DFT results

MgSi2B12 (#62), (101) slab, B termination above SiB3, from the bulk band edges
functional: r2SCAN
electron affinity (EA): 2.95 eV

Bi3RhO7 (#20), (110) slab, 2 O termination above 2 O and 2 Bi
functional: r2SCAN
vacuum work function: 6.13 eV

theta-Al2O3 (#12), Mg replacing Al adjacent to a H interstitial (Mg_Al–H_i)
functional: HSE06
metastable acceptor ionization energy (0/−): 6.08 eV
metastable transition level ε(0/−) measured down from the CBM: 0.49 eV
metastable transition level ε(−/2−) measured from the VBM: 3.87 eV
metastable transition level ε(−/2−) measured down from the CBM: 2.70 eV

BaTe (#194), K replacing Ba (K_Ba)
functional: r2SCAN+rVV10 with HSE06 band edges
remark: further charges may be stable
number of unpaired electrons per defect of charge 0: 1
number of unpaired electrons per defect of charge -1: 0.00